A W_Hf center in monoclinic HfO2 (charge -2, spin 1, about C1 symmetry, nucleus: Hf with 7 O at 2.04 to 2.25 Å, 3.45 Å from the atom with the most spin) was studied in DD-PBE0 on HSE06 geometries (remark: hardly checked against measurements for such a metal; this charge is never the stable one; the isotropic part lacks core polarization), where its A_iso(¹⁷⁷Hf) equals 13.0 MHz and its axial part (A∥ − A_iso)/2 of the ¹⁷⁷Hf hyperfine tensor equals 0.28 MHz.
A V_Zr center in HfZrO4 (#7) (polar orthorhombic phase, Hf and Zr in alternate (001) planes, charge -1, spin 1/2, about C1 symmetry, nucleus: Hf with 7 O at 2.02 to 2.24 Å, 4.57 Å from the atom with the most spin) was studied in r²SCAN on HSE06 geometries (remark: the state is in doubt; the isotropic part lacks core polarization), where its A_iso(¹⁷⁷Hf) equals 1.28 MHz and its axial part (A∥ − A_iso)/2 of the ¹⁷⁷Hf hyperfine tensor equals 0.66 MHz.
Within DD-PBE0 on HSE06 geometries, a V_Si-V_O pair in HfSiO4 (#141) (charge -3, spin 1/2, about Cs symmetry, nucleus: Hf with 7 O at 2.12 to 2.27 Å, with the most spin) (remark: hardly checked against measurements for such a metal; the orbital term is left out, and may be large; the isotropic part lacks core polarization) is found to have an A_iso(¹⁷⁷Hf) of 286 MHz and an axial part (A∥ − A_iso)/2 of the ¹⁷⁷Hf hyperfine tensor of 17.5 MHz.
A V_O-Hf_Si pair in alpha-quartz SiO2 (charge +1, spin 1/2, about C1 symmetry, nucleus: Hf with 3 O at 1.88 Å, part of the defect, 3.02 Å from the atom with the most spin) was studied in r²SCAN on HSE06 geometries (remark: this charge is never the stable one; the isotropic part lacks core polarization), where its A_iso(¹⁷⁷Hf) equals 382 MHz and its axial part (A∥ − A_iso)/2 of the ¹⁷⁷Hf hyperfine tensor equals 24.8 MHz.